Computed values

compound & case & functional & remark & result \\
\hline
gaseous [IrCl(PF3)2]2 & - & PBE0-D3(BJ) & - & dipole moment of the molecule, μ 0.02 D; orbital energy of the HOMO -7.31 eV; calculated HOMO–LUMO gap 5.01 eV; ZPE 128.0 kJ mol⁻¹; standard entropy S° at 298 K 726 J/(mol K); ω of the strongest IR band (harmonic) 943 cm⁻¹ \\
Co(0001) (clean surface) & reaction MoO2Cl2 → MoOCl2* + O*, 0.84 nm² cell & rev-vdW-DF2//r2SCAN+rVV10 & r2SCAN+rVV10 missed its lab check on barriers & barrier height measured from the adsorbed state 0.76 eV; apparent activation energy relative to the separated reactants -1.46 eV \\